Computed values

* BeF2 (space group P6/m): r2SCAN+rVV10 frequency of the lowest Γ-point optical mode 28 1/cm, highest zone-centre phonon wavenumber with the longitudinal-optical (LO) correction 981 1/cm
* Zr2SnB2 (space group P-6m2): PBEsol, at 300 K with vibrations PBEsol volume at room temperature including vibrational effects 14.93 Å³ per atom